Simulation summary

B3PW91 run on Ca2BiSbO6 (space group R-3) finished: calculated Eg = 4.14 eV